Relaxed structures from a DFT study of H2 adsorbed on fluorinated anatase TiO2(101), with 5.2 terminal F and 5.2 bridging F per nm²

They can include metastable forms and reference structures, such as a clean host or a free molecule. Learned potentials proposed many of the starting structures, and made any amorphous part.

A slab (F24H2O84Ti48), relaxed in r2SCAN+rVV10 with the first 42 atoms held:
158
Lattice="11.3252 0 0 0 10.2475 0 0 0 32" pbc="T T F"
F 3.767 3.546 5.002
F 7.538 3.544 5.002
F 11.314 3.545 5
F 1.879 8.669 5.002
F 5.65 8.667 5.001
F 9.429 8.669 5.001
F 3.764 1.224 6.089
F 7.542 1.224 6.09
F 11.317 1.224 6.089
F 1.877 6.347 6.089
F 5.652 6.347 6.089
F 9.429 6.348 6.089
Ti 3.766 3.128 6.697
Ti 7.542 3.128 6.697
Ti 11.317 3.127 6.695
Ti 1.878 8.25 6.697
Ti 5.652 8.25 6.696
Ti 9.428 8.251 6.696
O 1.878 3.411 6.979
O 5.653 3.412 6.982
O 9.428 3.411 6.98
O 3.765 8.535 6.982
O 7.541 8.535 6.98
O 11.316 8.536 6.98
O 3.765 4.921 7.495
O 7.541 4.921 7.494
O 11.316 4.92 7.494
O 1.878 10.044 7.495
O 5.653 10.044 7.493
O 9.428 10.045 7.494
Ti 3.766 0.142 7.724
Ti 7.541 0.141 7.724
Ti 11.317 0.142 7.724
Ti 1.879 5.265 7.725
Ti 5.654 5.265 7.725
Ti 9.43 5.266 7.725
O 3.767 1.957 8.402
O 7.542 1.957 8.403
O 11.316 1.958 8.403
O 1.879 7.081 8.402
O 5.655 7.081 8.403
O 9.43 7.081 8.403
O 1.878 4.925 9.567
O 5.653 4.925 9.568
O 9.429 4.925 9.568
O 3.766 10.049 9.567
O 7.54 10.048 9.567
O 11.316 10.049 9.567
Ti 3.766 1.676 10.265
Ti 7.541 1.676 10.264
Ti 11.316 1.676 10.264
Ti 1.879 6.8 10.265
Ti 5.654 6.8 10.265
Ti 9.429 6.8 10.265
O 1.879 2.019 10.468
O 5.654 2.019 10.468
O 9.429 2.019 10.469
O 3.766 7.143 10.468
O 7.542 7.143 10.468
O 11.317 7.143 10.468
O 3.766 3.509 11.024
O 7.541 3.509 11.025
O 11.316 3.509 11.025
O 1.879 8.633 11.024
O 5.654 8.632 11.025
O 9.429 8.633 11.025
Ti 1.879 3.854 11.222
Ti 5.654 3.855 11.222
Ti 9.429 3.854 11.222
Ti 3.767 8.979 11.221
Ti 7.542 8.979 11.221
Ti 11.317 8.979 11.221
O 3.766 0.589 11.906
O 7.541 0.588 11.907
O 11.317 0.589 11.907
O 1.879 5.713 11.906
O 5.654 5.713 11.907
O 9.429 5.712 11.907
O 1.879 3.555 13.094
O 5.654 3.555 13.095
O 9.429 3.555 13.095
O 3.766 8.679 13.094
O 7.542 8.678 13.095
O 11.317 8.679 13.094
Ti 3.766 0.286 13.774
Ti 7.541 0.286 13.774
Ti 11.316 0.286 13.774
Ti 1.879 5.41 13.774
Ti 5.654 5.41 13.775
Ti 9.429 5.41 13.775
O 1.879 0.634 13.976
O 5.654 0.634 13.977
O 9.429 0.634 13.977
O 3.767 5.758 13.977
O 7.542 5.758 13.977
O 11.316 5.758 13.976
O 3.767 2.122 14.538
O 7.541 2.122 14.535
O 11.316 2.122 14.538
O 1.879 7.245 14.537
O 5.654 7.245 14.538
O 9.429 7.245 14.538
Ti 1.879 2.459 14.748
Ti 5.654 2.458 14.749
Ti 9.429 2.458 14.749
Ti 3.767 7.583 14.748
Ti 7.542 7.583 14.748
Ti 11.317 7.583 14.748
O 1.879 4.347 15.429
O 5.655 4.346 15.43
O 9.428 4.346 15.43
O 3.766 9.47 15.43
O 7.541 9.47 15.431
O 11.317 9.47 15.43
O 1.879 2.191 16.609
O 5.657 2.189 16.609
O 9.425 2.189 16.609
O 3.767 7.314 16.609
O 7.542 7.314 16.61
O 11.316 7.314 16.609
Ti 1.878 4.034 17.261
Ti 5.653 4.032 17.261
Ti 9.429 4.032 17.261
Ti 3.766 9.158 17.261
Ti 7.541 9.157 17.262
Ti 11.316 9.158 17.261
O 3.766 4.366 17.509
O 7.542 4.36 17.518
O 11.317 4.366 17.509
O 1.879 9.489 17.512
O 5.654 9.49 17.512
O 9.428 9.49 17.512
O 3.766 0.755 18.03
O 7.541 0.755 18.037
O 11.317 0.755 18.03
O 1.879 5.879 18.031
O 5.655 5.878 18.029
O 9.428 5.877 18.029
Ti 1.879 1.034 18.326
Ti 5.654 1.034 18.331
Ti 9.429 1.034 18.33
Ti 3.766 6.158 18.325
Ti 7.541 6.156 18.326
Ti 11.316 6.158 18.325
F 1.879 2.938 18.907
F 5.639 2.936 18.907
F 9.444 2.936 18.907
F 3.767 8.062 18.907
F 7.541 8.06 18.909
F 11.315 8.062 18.907
F 1.879 0.611 20.02
F 5.649 0.602 20.021
F 9.434 0.603 20.021
F 3.769 5.734 20.018
F 7.541 5.733 20.021
F 11.314 5.734 20.018
H 7.534 3.157 21.139
H 7.556 2.436 21.319

A slab (F24H2O84Ti48), relaxed in r2SCAN+rVV10 with the first 42 atoms held:
158
Lattice="11.3252 0 0 0 10.2475 0 0 0 32" pbc="T T F"
F 3.767 3.546 5.002
F 7.538 3.544 5.002
F 11.314 3.545 5
F 1.879 8.669 5.002
F 5.65 8.667 5.001
F 9.429 8.669 5.001
F 3.764 1.224 6.089
F 7.542 1.224 6.09
F 11.317 1.224 6.089
F 1.877 6.347 6.089
F 5.652 6.347 6.089
F 9.429 6.348 6.089
Ti 3.766 3.128 6.697
Ti 7.542 3.128 6.697
Ti 11.317 3.127 6.695
Ti 1.878 8.25 6.697
Ti 5.652 8.25 6.696
Ti 9.428 8.251 6.696
O 1.878 3.411 6.979
O 5.653 3.412 6.982
O 9.428 3.411 6.98
O 3.765 8.535 6.982
O 7.541 8.535 6.98
O 11.316 8.536 6.98
O 3.765 4.921 7.495
O 7.541 4.921 7.494
O 11.316 4.92 7.494
O 1.878 10.044 7.495
O 5.653 10.044 7.493
O 9.428 10.045 7.494
Ti 3.766 0.142 7.724
Ti 7.541 0.141 7.724
Ti 11.317 0.142 7.724
Ti 1.879 5.265 7.725
Ti 5.654 5.265 7.725
Ti 9.43 5.266 7.725
O 3.767 1.957 8.402
O 7.542 1.957 8.403
O 11.316 1.958 8.403
O 1.879 7.081 8.402
O 5.655 7.081 8.403
O 9.43 7.081 8.403
O 1.878 4.925 9.568
O 5.654 4.925 9.568
O 9.429 4.925 9.568
O 3.767 10.049 9.567
O 7.541 10.048 9.567
O 11.316 10.049 9.567
Ti 3.767 1.676 10.265
Ti 7.542 1.676 10.264
Ti 11.317 1.676 10.264
Ti 1.879 6.8 10.265
Ti 5.654 6.8 10.265
Ti 9.429 6.8 10.265
O 1.879 2.019 10.468
O 5.654 2.019 10.468
O 9.429 2.019 10.469
O 3.767 7.143 10.468
O 7.542 7.143 10.468
O 11.317 7.143 10.468
O 3.767 3.509 11.025
O 7.542 3.509 11.025
O 11.317 3.509 11.025
O 1.879 8.633 11.024
O 5.654 8.632 11.025
O 9.429 8.633 11.025
Ti 1.879 3.855 11.222
Ti 5.654 3.855 11.222
Ti 9.429 3.855 11.222
Ti 3.767 8.979 11.221
Ti 7.542 8.979 11.222
Ti 11.317 8.979 11.221
O 3.767 0.589 11.907
O 7.542 0.589 11.907
O 11.317 0.589 11.907
O 1.88 5.713 11.907
O 5.654 5.712 11.907
O 9.43 5.712 11.907
O 1.879 3.555 13.095
O 5.654 3.555 13.095
O 9.429 3.555 13.095
O 3.767 8.679 13.095
O 7.542 8.679 13.095
O 11.317 8.679 13.094
Ti 3.767 0.286 13.774
Ti 7.542 0.286 13.774
Ti 11.317 0.287 13.774
Ti 1.88 5.41 13.775
Ti 5.655 5.41 13.775
Ti 9.43 5.41 13.775
O 1.88 0.634 13.977
O 5.655 0.635 13.977
O 9.43 0.634 13.977
O 3.767 5.757 13.977
O 7.542 5.757 13.977
O 11.317 5.758 13.977
O 3.767 2.122 14.538
O 7.542 2.122 14.538
O 11.317 2.122 14.538
O 1.88 7.245 14.538
O 5.655 7.245 14.535
O 9.43 7.245 14.538
Ti 1.88 2.459 14.749
Ti 5.655 2.459 14.749
Ti 9.43 2.459 14.749
Ti 3.768 7.583 14.749
Ti 7.542 7.582 14.748
Ti 11.317 7.583 14.748
O 1.88 4.347 15.43
O 5.655 4.347 15.431
O 9.43 4.347 15.43
O 3.768 9.47 15.43
O 7.541 9.47 15.43
O 11.317 9.47 15.429
O 1.88 2.191 16.609
O 5.655 2.19 16.61
O 9.43 2.191 16.609
O 3.771 7.313 16.609
O 7.539 7.313 16.608
O 11.318 7.315 16.609
Ti 1.88 4.034 17.261
Ti 5.655 4.033 17.262
Ti 9.43 4.034 17.261
Ti 3.767 9.156 17.261
Ti 7.543 9.155 17.261
Ti 11.317 9.157 17.26
O 3.768 4.366 17.512
O 7.542 4.366 17.512
O 11.318 4.365 17.513
O 1.879 9.491 17.509
O 5.655 9.484 17.518
O 9.43 9.49 17.509
O 3.768 0.754 18.03
O 7.542 0.754 18.029
O 11.317 0.755 18.031
O 1.88 5.879 18.029
O 5.655 5.879 18.037
O 9.43 5.879 18.029
Ti 1.88 1.034 18.326
Ti 5.655 1.033 18.326
Ti 9.43 1.034 18.326
Ti 3.767 6.158 18.33
Ti 7.542 6.158 18.331
Ti 11.317 6.158 18.326
F 1.881 2.938 18.907
F 5.655 2.937 18.909
F 9.429 2.938 18.907
F 3.751 8.06 18.907
F 7.558 8.06 18.907
F 11.318 8.062 18.907
F 1.881 0.61 20.019
F 5.655 0.61 20.021
F 9.427 0.61 20.019
F 3.762 5.728 20.022
F 7.548 5.726 20.021
F 11.318 5.736 20.02
H 5.658 8.262 21.131
H 5.61 7.542 21.306

A slab (F24H2O84Ti48), relaxed in r2SCAN+rVV10 with the first 42 atoms held:
158
Lattice="11.3252 0 0 0 10.2475 0 0 0 32" pbc="T T F"
F 3.767 3.546 5.002
F 7.538 3.544 5.002
F 11.314 3.545 5
F 1.879 8.669 5.002
F 5.65 8.667 5.001
F 9.429 8.669 5.001
F 3.764 1.224 6.089
F 7.542 1.224 6.09
F 11.317 1.224 6.089
F 1.877 6.347 6.089
F 5.652 6.347 6.089
F 9.429 6.348 6.089
Ti 3.766 3.128 6.697
Ti 7.542 3.128 6.697
Ti 11.317 3.127 6.695
Ti 1.878 8.25 6.697
Ti 5.652 8.25 6.696
Ti 9.428 8.251 6.696
O 1.878 3.411 6.979
O 5.653 3.412 6.982
O 9.428 3.411 6.98
O 3.765 8.535 6.982
O 7.541 8.535 6.98
O 11.316 8.536 6.98
O 3.765 4.921 7.495
O 7.541 4.921 7.494
O 11.316 4.92 7.494
O 1.878 10.044 7.495
O 5.653 10.044 7.493
O 9.428 10.045 7.494
Ti 3.766 0.142 7.724
Ti 7.541 0.141 7.724
Ti 11.317 0.142 7.724
Ti 1.879 5.265 7.725
Ti 5.654 5.265 7.725
Ti 9.43 5.266 7.725
O 3.767 1.957 8.402
O 7.542 1.957 8.403
O 11.316 1.958 8.403
O 1.879 7.081 8.402
O 5.655 7.081 8.403
O 9.43 7.081 8.403
O 1.878 4.925 9.568
O 5.653 4.925 9.568
O 9.429 4.925 9.568
O 3.766 10.049 9.567
O 7.54 10.048 9.568
O 11.316 10.049 9.567
Ti 3.766 1.676 10.265
Ti 7.541 1.676 10.264
Ti 11.316 1.676 10.264
Ti 1.879 6.8 10.265
Ti 5.654 6.8 10.265
Ti 9.429 6.8 10.265
O 1.879 2.019 10.468
O 5.654 2.019 10.468
O 9.429 2.019 10.469
O 3.766 7.143 10.468
O 7.542 7.143 10.469
O 11.317 7.143 10.468
O 3.766 3.509 11.025
O 7.541 3.509 11.025
O 11.316 3.509 11.025
O 1.879 8.633 11.024
O 5.654 8.632 11.025
O 9.429 8.633 11.025
Ti 1.879 3.855 11.222
Ti 5.654 3.855 11.222
Ti 9.429 3.855 11.222
Ti 3.766 8.979 11.221
Ti 7.542 8.979 11.222
Ti 11.316 8.979 11.222
O 3.766 0.589 11.907
O 7.542 0.589 11.907
O 11.317 0.589 11.907
O 1.879 5.713 11.907
O 5.654 5.712 11.907
O 9.429 5.712 11.907
O 1.879 3.555 13.095
O 5.654 3.555 13.095
O 9.429 3.555 13.095
O 3.766 8.679 13.094
O 7.541 8.679 13.095
O 11.317 8.679 13.095
Ti 3.767 0.287 13.775
Ti 7.542 0.286 13.775
Ti 11.317 0.286 13.775
Ti 1.879 5.41 13.775
Ti 5.654 5.41 13.775
Ti 9.429 5.41 13.775
O 1.879 0.634 13.977
O 5.654 0.634 13.977
O 9.429 0.634 13.977
O 3.767 5.758 13.977
O 7.542 5.757 13.977
O 11.317 5.757 13.977
O 3.767 2.122 14.538
O 7.542 2.122 14.539
O 11.317 2.122 14.539
O 1.879 7.245 14.538
O 5.654 7.245 14.538
O 9.429 7.245 14.536
Ti 1.879 2.459 14.749
Ti 5.654 2.459 14.749
Ti 9.429 2.459 14.749
Ti 3.767 7.583 14.748
Ti 7.542 7.582 14.749
Ti 11.316 7.583 14.749
O 1.879 4.347 15.43
O 5.654 4.347 15.43
O 9.429 4.346 15.431
O 3.767 9.47 15.429
O 7.543 9.47 15.43
O 11.316 9.47 15.43
O 1.879 2.191 16.61
O 5.654 2.191 16.61
O 9.429 2.19 16.611
O 3.767 7.314 16.609
O 7.545 7.313 16.609
O 11.313 7.313 16.609
Ti 1.879 4.034 17.262
Ti 5.654 4.034 17.262
Ti 9.429 4.033 17.263
Ti 3.767 9.157 17.261
Ti 7.541 9.156 17.261
Ti 11.317 9.156 17.261
O 3.767 4.365 17.513
O 7.542 4.366 17.513
O 11.316 4.366 17.513
O 1.88 9.491 17.51
O 5.654 9.49 17.51
O 9.429 9.484 17.518
O 3.767 0.755 18.032
O 7.542 0.754 18.03
O 11.316 0.754 18.03
O 1.879 5.878 18.03
O 5.654 5.879 18.03
O 9.429 5.878 18.037
Ti 1.879 1.034 18.326
Ti 5.654 1.034 18.326
Ti 9.429 1.033 18.327
Ti 3.767 6.158 18.327
Ti 7.542 6.158 18.331
Ti 11.317 6.158 18.33
F 1.878 2.938 18.908
F 5.655 2.938 18.908
F 9.429 2.937 18.909
F 0.008 8.06 18.907
F 3.767 8.062 18.907
F 7.527 8.06 18.907
F 1.877 0.61 20.019
F 5.657 0.61 20.019
F 9.428 0.609 20.021
F 3.766 5.736 20.02
F 7.538 5.726 20.022
F 11.32 5.728 20.022
H 9.4 8.276 21.139
H 9.476 7.557 21.308
